[DD-r2SCAN] 4H-silicon carbide, C on the Si site adjacent to P substituting for Si, in its lowest form at each charge (remark: not checked against measurements): lowest principal value of the elastic dipole (positive if it expands the crystal) (charge -1, Fermi level at the valence band top) = -18.2 eV, middle principal value of the elastic dipole (positive if it expands the crystal) (charge -1, Fermi level at the valence band top) = -14.9 eV, highest principal value of the elastic dipole (positive if it expands the crystal) (charge -1, Fermi level at the valence band top) = 3.6 eV
[HSE06] polar orthorhombic hafnium oxide in Pca2_1, La substituting for Hf adjacent to a H interstitial defect, in its lowest form at each charge (remark: not checked against measurements): lowest principal value of the elastic dipole (positive if it expands the crystal) (charge -2, Fermi level at the valence band top) = 15.1 eV, middle principal value of the elastic dipole (positive if it expands the crystal) (charge -2, Fermi level at the valence band top) = 19.2 eV, highest principal value of the elastic dipole (positive if it expands the crystal) (charge -2, Fermi level at the valence band top) = 33.3 eV
[r2SCAN] α-alumina in R-3c, La substituting for Al adjacent to Si substituting for Al, in its lowest form at each charge (remark: the pair may not be bound; the supercell may bias an open shell's anisotropy; not checked against measurements): lowest principal value of the elastic dipole (positive if it expands the crystal) (charge +2, Fermi level at the valence band top) = 22.1 eV, middle principal value of the elastic dipole (positive if it expands the crystal) (charge +2, Fermi level at the valence band top) = 24.2 eV, highest principal value of the elastic dipole (positive if it expands the crystal) (charge +2, Fermi level at the valence band top) = 28.5 eV
[r2SCAN] bixbyite yttrium oxide, Pd interstitial defect, in the lowest form on its migration path (remark: a rival form or path lies close; not checked against measurements): lowest principal value of the elastic dipole (positive if it expands the crystal) (charge 0) = 11.1 eV, middle principal value of the elastic dipole (positive if it expands the crystal) (charge 0) = 14.5 eV, highest principal value of the elastic dipole (positive if it expands the crystal) (charge 0) = 21.2 eV
[r2SCAN] zinc-blende gallium arsenide, Si substituting for Ga adjacent to a vacancy on the Ga sublattice, in its lowest form at each charge: lowest principal value of the elastic dipole (positive if it expands the crystal) (charge -1, Fermi level at the valence band top) = -12.6 eV, middle principal value of the elastic dipole (positive if it expands the crystal) (charge -1, Fermi level at the valence band top) = -6.6 eV, highest principal value of the elastic dipole (positive if it expands the crystal) (charge -1, Fermi level at the valence band top) = -5.2 eV
[PBEsol] wurtzite beryllium oxide in P6_3mc, Cu interstitial defect, in the lowest form on its migration path (remark: a rival form or path lies close; the supercell may bias an open shell's anisotropy; not checked against measurements): lowest principal value of the elastic dipole (positive if it expands the crystal) (charge 0) = 19.4 eV, middle principal value of the elastic dipole (positive if it expands the crystal) (charge 0) = 21.7 eV, highest principal value of the elastic dipole (positive if it expands the crystal) (charge 0) = 33.4 eV
[r2SCAN] c-boron nitride, Hf interstitial defect, in the lowest form on its migration path (remark: not checked against measurements): lowest principal value of the elastic dipole (positive if it expands the crystal) (charge +2, Fermi level at the valence band top) = 49.7 eV, middle principal value of the elastic dipole (positive if it expands the crystal) (charge +2, Fermi level at the valence band top) = 60.0 eV, highest principal value of the elastic dipole (positive if it expands the crystal) (charge +2, Fermi level at the valence band top) = 89.1 eV
[HSE06] diamond cubic silicon in Fd-3m, substitutional Au dopant adjacent to a substitutional Sn dopant, in its lowest form at each charge (remark: the spin is unsure): lowest principal value of the elastic dipole (positive if it expands the crystal) (charge +1, Fermi level at the valence band top) = 2.4 eV, middle principal value of the elastic dipole (positive if it expands the crystal) (charge +1, Fermi level at the valence band top) = 3.7 eV, highest principal value of the elastic dipole (positive if it expands the crystal) (charge +1, Fermi level at the valence band top) = 19.0 eV
[DD-r2SCAN] low quartz (silica), F substituting for O adjacent to Ge substituting for Si, in its lowest form at each charge (remark: the supercell may bias an open shell's anisotropy; not checked against measurements): lowest principal value of the elastic dipole (positive if it expands the crystal) (charge 0) = 2.3 eV, middle principal value of the elastic dipole (positive if it expands the crystal) (charge 0) = 4.3 eV, highest principal value of the elastic dipole (positive if it expands the crystal) (charge 0) = 7.6 eV
[DD-r2SCAN] monoclinic zirconia in P2_1/c, vanadium interstitial defect, in the lowest form on its migration path (remark: a rival form or path lies close; the supercell may bias an open shell's anisotropy; not checked against measurements): lowest principal value of the elastic dipole (positive if it expands the crystal) (charge +2, Fermi level at the valence band top) = -5.7 eV, middle principal value of the elastic dipole (positive if it expands the crystal) (charge +2, Fermi level at the valence band top) = 10.9 eV, highest principal value of the elastic dipole (positive if it expands the crystal) (charge +2, Fermi level at the valence band top) = 18.5 eV
[r2SCAN] rutile germanium dioxide, Tc substituting for Ge, in its lowest form at each charge (remark: the supercell may bias an open shell's anisotropy; not checked against measurements): lowest principal value of the elastic dipole (positive if it expands the crystal) (charge +2, Fermi level at the valence band top) = 4.3 eV, middle principal value of the elastic dipole (positive if it expands the crystal) (charge +2, Fermi level at the valence band top) = 10.5 eV, highest principal value of the elastic dipole (positive if it expands the crystal) (charge +2, Fermi level at the valence band top) = 12.1 eV
[HSE06] rutile tin dioxide, Br interstitial defect, in the lowest form on its migration path (remark: a rival form or path lies close; not checked against measurements): lowest principal value of the elastic dipole (positive if it expands the crystal) (charge +1, Fermi level at the valence band top) = 15.3 eV, middle principal value of the elastic dipole (positive if it expands the crystal) (charge +1, Fermi level at the valence band top) = 30.9 eV, highest principal value of the elastic dipole (positive if it expands the crystal) (charge +1, Fermi level at the valence band top) = 39.2 eV
[DD-r2SCAN] zinc-blende indium phosphide, Mg substituting for In adjacent to a H interstitial defect, in its lowest form at each charge: lowest principal value of the elastic dipole (positive if it expands the crystal) (charge 0) = 3.6 eV, middle principal value of the elastic dipole (positive if it expands the crystal) (charge 0) = 3.6 eV, highest principal value of the elastic dipole (positive if it expands the crystal) (charge 0) = 4.2 eV
[HSE06] diamond (carbon), substitutional Al dopant adjacent to a substitutional N dopant, in its lowest form at each charge: lowest principal value of the elastic dipole (positive if it expands the crystal) (charge +1, Fermi level at the valence band top) = 22.2 eV, middle principal value of the elastic dipole (positive if it expands the crystal) (charge +1, Fermi level at the valence band top) = 28.6 eV, highest principal value of the elastic dipole (positive if it expands the crystal) (charge +1, Fermi level at the valence band top) = 30.9 eV
[DD-r2SCAN] cubic indium oxide, C substituting for O adjacent to Ga substituting for In, in its lowest form at each charge (remark: not checked against measurements): lowest principal value of the elastic dipole (positive if it expands the crystal) (charge +4, Fermi level at the valence band top) = 13.1 eV, middle principal value of the elastic dipole (positive if it expands the crystal) (charge +4, Fermi level at the valence band top) = 17.0 eV, highest principal value of the elastic dipole (positive if it expands the crystal) (charge +4, Fermi level at the valence band top) = 26.6 eV
[DD-r2SCAN] HZO in Pc, F substituting for O adjacent to Y substituting for Zr, an ordered alloy, in its lowest form at each charge (remark: not checked against measurements): lowest principal value of the elastic dipole (positive if it expands the crystal) (charge 0) = 5.7 eV, middle principal value of the elastic dipole (positive if it expands the crystal) (charge 0) = 8.1 eV, highest principal value of the elastic dipole (positive if it expands the crystal) (charge 0) = 12.1 eV